Relaxed structures from a DFT study of CO adsorbed on fluorinated α-Al2O3(0001), with 5.1 terminal F and 5.1 bridging F per nm²

They can include metastable forms and reference structures, such as a clean host or a free molecule. Learned potentials proposed many of the starting structures, and made any amorphous part.

A slab (Al56CF28O71), relaxed in r2SCAN+rVV10 with the first 42 atoms held:
156
Lattice="12.5758 0 0 -6.2879 10.891 0 0 0 28" pbc="T T F"
F 8.126 1.446 5.001
F 3.639 3.002 5.001
F -0.848 4.56 5
F 7.23 6.113 5.001
F 2.74 7.672 5
F -1.755 9.225 5
F 6.331 10.783 5
Al 0.031 0.167 6.603
Al 8.114 1.724 6.604
Al 3.624 3.28 6.603
Al -0.867 4.836 6.604
Al 7.217 6.391 6.604
Al 2.726 7.947 6.604
Al -1.766 9.503 6.603
F 8.436 0.029 7.319
F 3.944 1.585 7.319
F -0.547 3.14 7.318
F 7.538 4.697 7.318
F 3.046 6.253 7.318
F -1.444 7.808 7.318
F 6.639 9.364 7.318
O 11.106 0.622 7.385
O 1.325 1.072 7.357
O 6.614 2.178 7.385
O 9.409 2.628 7.357
O 2.123 3.734 7.385
O 4.918 4.184 7.357
O -2.368 5.29 7.385
O 0.427 5.74 7.357
O 5.716 6.846 7.385
O -4.065 7.295 7.357
O 1.225 8.402 7.385
O 4.02 8.852 7.357
O -3.267 9.957 7.385
O -0.472 10.407 7.357
Al 5.508 1.033 8.221
Al 1.017 2.589 8.221
Al 9.102 4.145 8.221
Al 4.61 5.701 8.221
Al 0.118 7.257 8.221
Al -4.372 8.813 8.221
Al 3.712 10.369 8.221
Al 2.663 0.471 8.542
Al 10.748 2.026 8.542
Al 6.254 3.581 8.544
Al 1.764 5.138 8.543
Al -2.727 6.693 8.541
Al 5.357 8.249 8.543
Al 0.867 9.805 8.542
O 4.289 0.11 9.469
O 6.814 0.526 9.488
O 9.611 0.9 9.469
O -0.201 1.663 9.467
O 2.323 2.079 9.488
O 5.117 2.455 9.47
O 7.881 3.221 9.468
O 10.405 3.639 9.485
O 0.628 4.011 9.464
O 3.391 4.779 9.467
O 5.915 5.193 9.487
O 8.712 5.568 9.466
O -1.103 6.336 9.462
O 1.425 6.752 9.485
O 4.22 7.124 9.469
O 6.984 7.889 9.467
O -3.068 8.306 9.487
O -0.27 8.681 9.467
O 2.494 9.445 9.469
O 5.017 9.862 9.489
O -4.761 10.235 9.467
Al 0.017 0.01 10.293
Al 8.1 1.566 10.295
Al 3.604 3.123 10.301
Al -0.882 4.68 10.293
Al 7.2 6.232 10.292
Al 2.709 7.787 10.298
Al -1.781 9.345 10.293
Al 5.374 1.031 10.821
Al 0.884 2.589 10.823
Al 8.972 4.141 10.82
Al 4.471 5.696 10.825
Al -0.011 7.255 10.817
Al -4.503 8.809 10.818
Al 3.58 10.366 10.821
O 11.153 0.518 11.634
O 6.662 2.068 11.631
O -0.635 3.248 11.632
O 2.181 3.619 11.621
O -2.32 5.181 11.628
O 0.201 5.606 11.63
O 5.763 6.737 11.628
O 8.29 7.153 11.65
O -1.524 7.92 11.647
O 1.274 8.296 11.63
O 6.56 9.476 11.648
O -3.218 9.849 11.63
O 8.357 0.138 11.655
O 1.102 0.933 11.656
O 3.865 1.692 11.662
O 9.187 2.484 11.65
O 4.698 4.039 11.651
O 7.459 4.806 11.65
O 2.96 6.358 11.658
O 3.798 8.709 11.652
O -0.693 10.266 11.652
Al 2.727 0.571 12.586
Al 10.82 2.134 12.58
Al 6.32 3.681 12.577
Al 1.81 5.221 12.601
Al -2.653 6.787 12.572
Al 5.424 8.35 12.573
Al 0.933 9.903 12.583
Al 12.46 0.016 12.885
Al 7.97 1.563 12.889
Al 3.467 3.118 12.898
Al -0.997 4.67 12.888
Al 7.071 6.225 12.884
Al 2.576 7.779 12.891
Al -1.908 9.339 12.885
O 6.862 0.421 13.741
O 10.457 3.535 13.731
F 0.582 4.142 13.684
O 5.966 5.088 13.734
O 1.469 6.649 13.742
O -3.013 8.193 13.732
O 5.074 9.757 13.734
F 9.533 1.013 13.809
O -0.419 1.527 13.779
O 2.371 1.975 13.765
F 5.044 2.567 13.808
O 7.663 3.077 13.762
O 3.179 4.636 13.765
F 8.636 5.681 13.806
O -1.319 6.187 13.758
F 4.148 7.239 13.806
O 6.762 7.739 13.76
F -0.344 8.792 13.799
O 2.277 9.3 13.767
F -4.831 10.338 13.783
O -2.222 10.849 13.767
Al 5.357 0.874 14.509
Al 8.958 3.987 14.509
Al 4.466 5.544 14.513
Al -0.032 7.09 14.522
Al -4.516 8.644 14.49
Al 3.571 10.211 14.507
Al 0.885 2.347 14.64
F 0.753 3.295 15.994
F 5.29 1.133 16.118
F 8.939 4.242 16.118
F 4.466 5.815 16.12
F -0.07 7.397 16.121
F -4.544 8.972 16.09
F 3.619 10.497 16.113
C 1.05 0.889 16.346
O 1.053 0.514 17.399

A slab (Al56CF28O71), relaxed in r2SCAN+rVV10 with the first 42 atoms held:
156
Lattice="12.5758 0 0 -6.2879 10.891 0 0 0 28" pbc="T T F"
F 8.126 1.446 5.001
F 3.639 3.002 5.001
F -0.848 4.56 5
F 7.23 6.113 5.001
F 2.74 7.672 5
F -1.755 9.225 5
F 6.331 10.783 5
Al 0.031 0.167 6.603
Al 8.114 1.724 6.604
Al 3.624 3.28 6.603
Al -0.867 4.836 6.604
Al 7.217 6.391 6.604
Al 2.726 7.947 6.604
Al -1.766 9.503 6.603
F 8.436 0.029 7.319
F 3.944 1.585 7.319
F -0.547 3.14 7.318
F 7.538 4.697 7.318
F 3.046 6.253 7.318
F -1.444 7.808 7.318
F 6.639 9.364 7.318
O 11.106 0.622 7.385
O 1.325 1.072 7.357
O 6.614 2.178 7.385
O 9.409 2.628 7.357
O 2.123 3.734 7.385
O 4.918 4.184 7.357
O -2.368 5.29 7.385
O 0.427 5.74 7.357
O 5.716 6.846 7.385
O -4.065 7.295 7.357
O 1.225 8.402 7.385
O 4.02 8.852 7.357
O -3.267 9.957 7.385
O -0.472 10.407 7.357
Al 5.508 1.033 8.221
Al 1.017 2.589 8.221
Al 9.102 4.145 8.221
Al 4.61 5.701 8.221
Al 0.118 7.257 8.221
Al -4.372 8.813 8.221
Al 3.712 10.369 8.221
Al 2.661 0.469 8.544
Al 10.748 2.026 8.542
Al 6.256 3.581 8.541
Al 1.763 5.137 8.543
Al -2.726 6.693 8.542
Al 5.358 8.25 8.542
Al 0.867 9.806 8.543
O 4.288 0.109 9.469
O 6.812 0.527 9.485
O 9.611 0.899 9.464
O -0.202 1.667 9.468
O 2.322 2.081 9.487
O 5.118 2.456 9.466
O 7.88 3.225 9.462
O 10.408 3.64 9.485
O 0.627 4.012 9.469
O 3.39 4.778 9.468
O 5.914 5.194 9.488
O 8.713 5.569 9.467
O -1.1 6.334 9.469
O 1.423 6.75 9.489
O 4.222 7.124 9.467
O 6.984 7.889 9.469
O -3.067 8.305 9.488
O -0.27 8.679 9.469
O 2.494 9.443 9.467
O 5.018 9.858 9.488
O -4.764 10.234 9.47
Al 0.011 0.011 10.301
Al 8.101 1.568 10.293
Al 3.607 3.12 10.292
Al -0.884 4.676 10.298
Al 7.201 6.233 10.293
Al 2.712 7.789 10.293
Al -1.782 9.345 10.296
Al 5.379 1.03 10.82
Al 0.878 2.584 10.825
Al 8.971 4.143 10.817
Al 4.479 5.698 10.818
Al -0.013 7.254 10.821
Al -4.507 8.81 10.822
Al 3.579 10.368 10.823
O 8.347 0.136 11.632
O 11.164 0.508 11.621
O 6.662 2.07 11.628
O 9.184 2.495 11.631
O 2.17 3.626 11.628
O 4.696 4.041 11.65
O 7.459 4.808 11.647
O -2.32 5.184 11.63
O 2.967 6.364 11.649
O 5.764 6.738 11.63
O 1.272 8.297 11.634
O -3.22 9.848 11.631
O 1.105 0.928 11.651
O 3.866 1.694 11.651
O -0.633 3.247 11.658
O 0.205 5.598 11.652
O 8.29 7.155 11.652
O -1.524 7.918 11.655
O 3.797 8.712 11.656
O 6.559 9.471 11.662
O -0.694 10.264 11.651
Al 2.727 0.569 12.578
Al 10.793 2.11 12.601
Al 6.329 3.675 12.572
Al 1.831 5.238 12.574
Al -2.66 6.791 12.583
Al 5.422 8.35 12.586
Al 0.939 9.914 12.58
Al 12.45 0.006 12.899
Al 7.986 1.558 12.887
Al 3.478 3.114 12.884
Al -1.017 4.667 12.892
Al 7.074 6.227 12.885
Al 2.579 7.796 12.886
Al -1.911 9.342 12.889
O 6.864 0.424 13.731
F 9.564 1.03 13.684
O 2.373 1.976 13.734
O 10.452 3.538 13.742
O 5.97 5.082 13.732
O 1.481 6.646 13.734
O -3.019 8.201 13.741
O -0.414 1.524 13.765
F 5.042 2.569 13.806
O 7.663 3.075 13.758
F 0.554 4.128 13.807
O 3.17 4.628 13.761
F 8.639 5.68 13.799
O -1.316 6.189 13.767
F 4.152 7.226 13.784
O 6.761 7.737 13.767
F -0.348 8.792 13.809
O 2.276 9.307 13.779
O 5.066 9.755 13.765
F -4.837 10.346 13.809
O -2.218 10.857 13.762
Al 5.365 0.875 14.509
Al 0.873 2.432 14.514
Al 8.951 3.978 14.522
Al 4.467 5.533 14.491
Al -0.022 7.099 14.507
Al -4.524 8.653 14.51
Al 3.579 10.128 14.64
F 9.738 0.185 15.995
F 5.346 1.13 16.118
F 0.872 2.703 16.12
F 8.913 4.286 16.121
F 4.439 5.861 16.091
F 0.026 7.386 16.113
F -4.591 8.912 16.119
C 3.738 8.668 16.348
O 3.734 8.293 17.401

A slab (Al56CF28O71), relaxed in r2SCAN+rVV10 with the first 42 atoms held:
156
Lattice="12.5758 0 0 -6.2879 10.891 0 0 0 28" pbc="T T F"
F 8.126 1.446 5.001
F 3.639 3.002 5.001
F -0.848 4.56 5
F 7.23 6.113 5.001
F 2.74 7.672 5
F -1.755 9.225 5
F 6.331 10.783 5
Al 0.031 0.167 6.603
Al 8.114 1.724 6.604
Al 3.624 3.28 6.603
Al -0.867 4.836 6.604
Al 7.217 6.391 6.604
Al 2.726 7.947 6.604
Al -1.766 9.503 6.603
F 8.436 0.029 7.319
F 3.944 1.585 7.319
F -0.547 3.14 7.318
F 7.538 4.697 7.318
F 3.046 6.253 7.318
F -1.444 7.808 7.318
F 6.639 9.364 7.318
O 11.106 0.622 7.385
O 1.325 1.072 7.357
O 6.614 2.178 7.385
O 9.409 2.628 7.357
O 2.123 3.734 7.385
O 4.918 4.184 7.357
O -2.368 5.29 7.385
O 0.427 5.74 7.357
O 5.716 6.846 7.385
O -4.065 7.295 7.357
O 1.225 8.402 7.385
O 4.02 8.852 7.357
O -3.267 9.957 7.385
O -0.472 10.407 7.357
Al 5.508 1.033 8.221
Al 1.017 2.589 8.221
Al 9.102 4.145 8.221
Al 4.61 5.701 8.221
Al 0.118 7.257 8.221
Al -4.372 8.813 8.221
Al 3.712 10.369 8.221
Al 2.662 0.469 8.543
Al 10.748 2.026 8.542
Al 6.256 3.582 8.542
Al 1.765 5.138 8.543
Al -2.729 6.693 8.544
Al 5.358 8.249 8.543
Al 0.867 9.805 8.541
O 4.289 0.11 9.468
O 6.812 0.526 9.488
O 9.611 0.902 9.467
O -0.201 1.666 9.469
O 2.322 2.083 9.489
O 5.12 2.456 9.467
O 7.882 3.221 9.469
O 10.407 3.638 9.488
O 0.628 4.011 9.469
O 3.392 4.775 9.467
O 5.916 5.191 9.488
O 8.71 5.566 9.47
O -1.101 6.333 9.469
O 1.422 6.751 9.485
O 4.222 7.122 9.464
O 6.985 7.89 9.468
O -3.068 8.304 9.487
O -0.271 8.68 9.466
O 2.491 9.448 9.462
O 5.018 9.864 9.485
O -4.762 10.235 9.469
Al 0.014 0.008 10.298
Al 8.1 1.566 10.294
Al 3.61 3.122 10.293
Al -0.883 4.678 10.296
Al 7.197 6.235 10.301
Al 2.711 7.792 10.293
Al -1.783 9.344 10.292
Al 5.378 1.03 10.818
Al 0.885 2.587 10.821
Al 8.967 4.143 10.821
Al 4.478 5.7 10.823
Al -0.011 7.253 10.82
Al -4.512 8.807 10.825
Al 3.582 10.366 10.817
O 8.357 0.141 11.647
O 11.155 0.517 11.63
O 3.866 1.696 11.648
O 6.662 2.07 11.63
O 2.171 3.63 11.634
O -2.321 5.18 11.631
O 2.958 6.36 11.632
O 5.774 6.731 11.621
O 1.273 8.293 11.628
O 3.794 8.718 11.631
O -3.22 9.849 11.628
O -0.693 10.265 11.65
O 1.104 0.93 11.652
O 9.188 2.487 11.652
O -0.626 3.25 11.655
O 4.696 4.045 11.656
O 7.458 4.804 11.662
O 0.204 5.596 11.65
O 8.291 7.151 11.651
O -1.523 7.918 11.651
O 6.553 9.47 11.658
Al 2.729 0.571 12.574
Al 10.814 2.124 12.583
Al 6.321 3.683 12.586
Al 1.838 5.246 12.58
Al -2.662 6.793 12.578
Al 5.403 8.333 12.601
Al 0.94 9.899 12.572
Al 12.457 0 12.892
Al 7.973 1.56 12.885
Al 3.477 3.128 12.885
Al -1.013 4.674 12.889
Al 7.06 6.23 12.899
Al 2.596 7.782 12.888
Al -1.912 9.337 12.884
O 6.868 0.414 13.732
O 2.379 1.978 13.734
O 10.455 3.533 13.741
O 1.475 6.647 13.731
F 4.175 7.253 13.684
O -3.017 8.2 13.734
O 5.062 9.761 13.742
F 9.537 1.013 13.799
O -0.417 1.521 13.767
F 5.05 2.559 13.784
O 7.659 3.07 13.767
F 0.55 4.125 13.809
O 3.174 4.639 13.779
O 5.964 5.087 13.765
F 8.637 5.679 13.809
O -1.319 6.189 13.762
O 6.772 7.747 13.765
F -0.347 8.792 13.806
O 2.274 9.299 13.758
F -4.835 10.351 13.806
O -2.22 10.851 13.76
Al 5.365 0.866 14.491
Al 0.877 2.432 14.507
Al 8.95 3.985 14.51
Al -0.025 7.099 14.509
Al -4.517 8.656 14.513
Al 3.561 10.201 14.522
Al 4.478 5.46 14.64
F 4.346 6.408 15.994
F 5.337 1.192 16.091
F 0.925 2.719 16.113
F 8.884 4.245 16.119
F -0.044 7.353 16.118
F -4.517 8.926 16.12
F 3.524 10.509 16.121
C 4.643 4.002 16.349
O 4.645 3.629 17.402

A slab (Al56CF28O71), relaxed in r2SCAN+rVV10 with the first 42 atoms held:
156
Lattice="12.5758 0 0 -6.2879 10.891 0 0 0 28" pbc="T T F"
F 8.126 1.446 5.001
F 3.639 3.002 5.001
F -0.848 4.56 5
F 7.23 6.113 5.001
F 2.74 7.672 5
F -1.755 9.225 5
F 6.331 10.783 5
Al 0.031 0.167 6.603
Al 8.114 1.724 6.604
Al 3.624 3.28 6.603
Al -0.867 4.836 6.604
Al 7.217 6.391 6.604
Al 2.726 7.947 6.604
Al -1.766 9.503 6.603
F 8.436 0.029 7.319
F 3.944 1.585 7.319
F -0.547 3.14 7.318
F 7.538 4.697 7.318
F 3.046 6.253 7.318
F -1.444 7.808 7.318
F 6.639 9.364 7.318
O 11.106 0.622 7.385
O 1.325 1.072 7.357
O 6.614 2.178 7.385
O 9.409 2.628 7.357
O 2.123 3.734 7.385
O 4.918 4.184 7.357
O -2.368 5.29 7.385
O 0.427 5.74 7.357
O 5.716 6.846 7.385
O -4.065 7.295 7.357
O 1.225 8.402 7.385
O 4.02 8.852 7.357
O -3.267 9.957 7.385
O -0.472 10.407 7.357
Al 5.508 1.033 8.221
Al 1.017 2.589 8.221
Al 9.102 4.145 8.221
Al 4.61 5.701 8.221
Al 0.118 7.257 8.221
Al -4.372 8.813 8.221
Al 3.712 10.369 8.221
Al 2.663 0.471 8.543
Al 10.746 2.025 8.544
Al 6.256 3.582 8.543
Al 1.765 5.137 8.541
Al -2.728 6.693 8.543
Al 5.358 8.249 8.542
Al 0.867 9.806 8.542
O 4.29 0.107 9.467
O 6.814 0.523 9.487
O 9.609 0.899 9.47
O -0.203 1.665 9.469
O 2.321 2.083 9.485
O 5.12 2.455 9.464
O 7.883 3.223 9.467
O 10.407 3.637 9.487
O 0.627 4.012 9.466
O 3.389 4.781 9.462
O 5.917 5.196 9.485
O 8.712 5.568 9.469
O -1.101 6.334 9.468
O 1.423 6.75 9.488
O 4.221 7.125 9.467
O 6.985 7.89 9.469
O -3.067 8.306 9.489
O -0.27 8.68 9.467
O 2.493 9.445 9.469
O 5.018 9.861 9.489
O -4.761 10.235 9.469
Al 0.015 0.01 10.296
Al 8.095 1.567 10.3
Al 3.609 3.124 10.293
Al -0.884 4.676 10.292
Al 7.2 6.232 10.298
Al 2.71 7.789 10.294
Al -1.779 9.345 10.293
Al 5.376 1.033 10.823
Al 0.888 2.585 10.82
Al 8.962 4.14 10.825
Al 4.48 5.699 10.817
Al -0.012 7.253 10.818
Al -4.505 8.81 10.821
Al 3.578 10.366 10.821
O 11.153 0.513 11.631
O 3.856 1.692 11.633
O 6.673 2.064 11.621
O 2.171 3.625 11.628
O 4.692 4.051 11.63
O -2.321 5.181 11.628
O 0.205 5.597 11.65
O 2.967 6.364 11.647
O 5.765 6.74 11.63
O -1.524 7.92 11.649
O 1.273 8.294 11.63
O -3.219 9.853 11.635
O 8.356 0.136 11.662
O 1.103 0.929 11.651
O 9.19 2.484 11.651
O -0.625 3.25 11.651
O 7.452 4.803 11.658
O 8.29 7.154 11.652
O 3.798 8.711 11.652
O 6.561 9.473 11.656
O -0.694 10.268 11.656
Al 2.736 0.578 12.581
Al 10.812 2.125 12.578
Al 6.301 3.666 12.6
Al 1.838 5.231 12.572
Al -2.661 6.794 12.574
Al 5.424 8.347 12.583
Al 0.931 9.907 12.586
Al 12.461 0.007 12.889
Al 7.959 1.563 12.898
Al 3.495 3.114 12.888
Al -1.013 4.669 12.884
Al 7.068 6.223 12.891
Al 2.583 7.783 12.885
Al -1.912 9.351 12.886
O 2.373 1.979 13.731
F 5.074 2.586 13.684
O 10.457 3.532 13.734
O 5.961 5.094 13.742
O 1.478 6.638 13.732
O -3.01 8.201 13.734
O 5.065 9.757 13.741
O 6.863 0.421 13.764
F 9.536 1.011 13.808
O -0.421 1.522 13.762
O 7.67 3.08 13.765
F 0.551 4.125 13.806
O 3.172 4.631 13.758
F 8.639 5.684 13.806
O -1.322 6.184 13.761
F 4.147 7.236 13.799
O 6.769 7.744 13.767
F -0.339 8.782 13.784
O 2.269 9.293 13.767
F -4.839 10.348 13.81
O -2.215 10.862 13.78
Al 0.874 2.431 14.509
Al 8.957 3.988 14.513
Al 4.459 5.534 14.522
Al -0.025 7.089 14.49
Al -4.513 8.655 14.507
Al 3.56 10.209 14.51
Al 5.377 0.793 14.639
F 5.24 1.741 15.994
F 0.854 2.686 16.118
F 8.957 4.258 16.12
F 4.422 5.841 16.121
F -0.053 7.415 16.091
F -4.467 8.94 16.113
F 3.491 10.469 16.118
C -0.71 10.233 16.349
O -0.676 9.866 17.404

A slab (Al56CF28O71), relaxed in r2SCAN+rVV10 with the first 42 atoms held:
156
Lattice="12.5758 0 0 -6.2879 10.891 0 0 0 28" pbc="T T F"
F 8.126 1.446 5.001
F 3.639 3.002 5.001
F -0.848 4.56 5
F 7.23 6.113 5.001
F 2.74 7.672 5
F -1.755 9.225 5
F 6.331 10.783 5
Al 0.031 0.167 6.603
Al 8.114 1.724 6.604
Al 3.624 3.28 6.603
Al -0.867 4.836 6.604
Al 7.217 6.391 6.604
Al 2.726 7.947 6.604
Al -1.766 9.503 6.603
F 8.436 0.029 7.319
F 3.944 1.585 7.319
F -0.547 3.14 7.318
F 7.538 4.697 7.318
F 3.046 6.253 7.318
F -1.444 7.808 7.318
F 6.639 9.364 7.318
O 11.106 0.622 7.385
O 1.325 1.072 7.357
O 6.614 2.178 7.385
O 9.409 2.628 7.357
O 2.123 3.734 7.385
O 4.918 4.184 7.357
O -2.368 5.29 7.385
O 0.427 5.74 7.357
O 5.716 6.846 7.385
O -4.065 7.295 7.357
O 1.225 8.402 7.385
O 4.02 8.852 7.357
O -3.267 9.957 7.385
O -0.472 10.407 7.357
Al 5.508 1.033 8.221
Al 1.017 2.589 8.221
Al 9.102 4.145 8.221
Al 4.61 5.701 8.221
Al 0.118 7.257 8.221
Al -4.372 8.813 8.221
Al 3.712 10.369 8.221
Al 2.663 0.47 8.542
Al 10.747 2.025 8.543
Al 6.256 3.581 8.543
Al 1.764 5.137 8.543
Al -2.727 6.693 8.542
Al 5.357 8.249 8.542
Al 0.866 9.805 8.543
O 4.289 0.111 9.467
O 6.813 0.526 9.489
O 9.61 0.9 9.469
O -0.202 1.666 9.468
O 2.322 2.082 9.488
O 5.119 2.456 9.468
O 7.883 3.22 9.47
O 10.406 3.637 9.489
O 0.627 4.011 9.468
O 3.39 4.777 9.468
O 5.915 5.194 9.486
O 8.713 5.567 9.466
O -1.101 6.333 9.468
O 1.423 6.749 9.488
O 4.22 7.123 9.466
O 6.984 7.89 9.465
O -3.067 8.305 9.486
O -0.271 8.679 9.467
O 2.492 9.446 9.469
O 5.016 9.861 9.488
O -4.762 10.236 9.466
Al 0.015 0.01 10.294
Al 8.099 1.565 10.301
Al 3.608 3.122 10.296
Al -0.884 4.678 10.297
Al 7.202 6.234 10.292
Al 2.709 7.79 10.295
Al -1.782 9.345 10.295
Al 5.377 1.031 10.822
Al 0.884 2.587 10.821
Al 8.969 4.141 10.821
Al 4.477 5.698 10.82
Al -0.015 7.253 10.821
Al -4.505 8.81 10.818
Al 3.579 10.366 10.822
O 11.153 0.516 11.629
O 1.102 0.93 11.648
O 6.663 2.071 11.634
O 2.17 3.626 11.629
O 4.695 4.041 11.649
O 7.456 4.808 11.645
O -2.32 5.18 11.629
O 0.204 5.597 11.65
O 5.762 6.74 11.626
O 8.288 7.155 11.643
O 1.271 8.294 11.629
O 3.796 8.709 11.648
O 6.56 9.476 11.647
O -3.219 9.85 11.626
O -0.694 10.265 11.649
O 8.357 0.141 11.657
O 3.865 1.696 11.652
O 9.188 2.485 11.655
O -0.627 3.251 11.654
O 2.966 6.363 11.651
O -1.526 7.918 11.651
Al 2.727 0.57 12.579
Al 10.813 2.125 12.583
Al 6.323 3.685 12.578
Al 1.829 5.238 12.58
Al -2.665 6.792 12.581
Al 5.424 8.35 12.574
Al 0.93 9.906 12.582
Al 12.46 0.006 12.887
Al 7.968 1.564 12.902
Al 3.476 3.118 12.89
Al -1.017 4.673 12.893
Al 7.069 6.232 12.885
Al 2.576 7.785 12.89
Al -1.915 9.34 12.888
O 6.854 0.422 13.738
O 2.367 1.977 13.734
O 10.451 3.53 13.741
O 5.961 5.092 13.731
O 1.468 6.644 13.734
O -3.024 8.201 13.733
O 5.065 9.755 13.724
F 9.534 1.002 13.82
O -0.423 1.52 13.762
F 5.041 2.57 13.808
O 7.664 3.088 13.763
F 0.55 4.124 13.805
O 3.17 4.634 13.761
F 8.64 5.688 13.775
O -1.321 6.19 13.762
F 4.142 7.237 13.805
O 6.763 7.746 13.758
F -0.349 8.793 13.803
O 2.27 9.301 13.762
F -4.839 10.349 13.8
O -2.223 10.856 13.758
Al 5.352 0.873 14.516
Al 0.868 2.428 14.517
Al 8.954 3.996 14.523
Al 4.462 5.542 14.516
Al -0.031 7.098 14.517
Al -4.523 8.652 14.517
Al 3.57 10.194 14.518
F 5.306 1.131 16.123
F 0.845 2.699 16.122
F 8.956 4.416 16.098
F 4.45 5.8 16.122
F -0.044 7.378 16.12
F -4.542 8.931 16.119
F 3.612 10.364 16.137
O 8.215 1.719 16.459
C 8.068 1.617 17.574
